DFT results

When a P atom (bonded to 3 H, and to Si of the surface) of intact adsorbed PH3 on bare Si0.5Ge0.5(100), with buckled dimers (p(2×2)) (coverage 0.82 per nm²) is calculated with PBEsol ΔSCF on r2SCAN+rVV10 geometries (remark: its lab check passed, but had no case like this; one random arrangement of the alloy), the P 2p3/2 binding energy (referenced to the vacuum level of the adsorbate-free surface, calibrated to one measured line) is 136.57 eV.
We ran HSE06 ΔSCF on r2SCAN+rVV10 geometries on a surface P atom (bonded to 3 In, and to Ti of the adsorbate; 0.2 Å below the adsorbate-free surface's top heavy atom) beside the adsorbed product of the step Ti(NMe2)4 → Ti(NMe2)3* + NMe2* on clean (110)-oriented InP surface (coverage 0.68 per nm²) (remark: its lab check passed, but had no case like this; the product may have lower forms) and found that its P 2p3/2 binding energy (referenced to the vacuum level of the adsorbate-free surface, calibrated to one measured line) is 133.41 eV and its P 2p3/2 BE shift from the substrate signal is 0.07 eV.
We ran PBEsol ΔSCF on r2SCAN+rVV10 geometries on a P atom (in Cl2P; bonded to 2 Cl, and to O of the surface) of reacted PCl3 (split into Cl2P (on Hf and O) and Cl (on Hf)) on clean (-111) face of HfO2 in the monoclinic phase (coverage 0.76 per nm²) (remark: its lab check passed, but had no case like this; other products may be lower) and found that its P 2p3/2 binding energy (referenced to the vacuum level of the adsorbate-free surface, calibrated to one measured line) is 138.37 eV.